DFT results

Crystal; Symmetry; Functional; Result
Au3 Cr1; No. 221; rVV10; "C12 113.5 GPa; C44 30.12 GPa; largest single-site spin moment (m_max) 3.938 μB; Poisson's ratio (Voigt–Reuss–Hill average) 0.413; longitudinal sound velocity v_l (polycrystalline) 3.212 km s⁻¹; polycrystalline shear wave velocity 1.236 km s⁻¹"
Fe2 Ni1 W1; No. 139; DFT (PBEsol); "C12 231.6 GPa; C13 212.5 GPa; C33 330.6 GPa; C44 157.3 GPa; largest single-site spin moment (m_max) 1.464 μB; Poisson's ratio (Voigt–Reuss–Hill average) 0.306"